DFT results

Within DFT (r2SCAN), rhombohedral Ga₃TlCs₂F₁₂ (R3̄m, #166) is found to have a main component V_zz of the EFG tensor at Cs of -5.28 ×10²¹ V/m², an EFG asymmetry parameter η at the Cs site of 0.00, an absolute value of eQV_zz/h at the cesium nucleus of 0.438 MHz, a Cs NQR frequency ν_NQR (highest line) of 0.094 MHz, a main component V_zz of the EFG tensor at Tl of 4.03 ×10²¹ V/m² and an EFG asymmetry parameter η at the Tl site of 0.00.
Within r2SCAN+U, Cu3CoO6 (Cmmm) is found to have a bare intraband plasma frequency ħω_p of 2.17 eV, a minimum unscreened plasma energy over polarizations of 1.56 eV, an interband transition threshold of 0.32 eV, a total solar absorptance of an opaque surface of 56 %, a visible light transmission (VLT) through a 10 nm film of 31 % and a hyperbolic bandwidth of 0.17 eV.
orthorhombic Cr₃KF₉ (Amm2, #38) was studied in r2SCAN+U, where its Bader volume averaged over K sites equals 22.6 Å³, its Bader volume averaged over Cr sites equals 8.1 Å³ and its Bader volume averaged over F sites equals 15.1 Å³.
tetragonal Ga₂Ag₆La (P4/mmm, #123) was studied in DFT (r2SCAN), where its absorption cross section per unit volume of a small sphere in water from 400 to 700 nm equals 26 μm²/μm³ and its absorption cross section per unit volume of a small sphere in water from 700 to 1350 nm equals 4.0 μm²/μm³.